According to LAK, lithium zinc hydride (LiZnH2) (space group P4/mmm, #123) has an E_form of 0.00 eV atom⁻¹.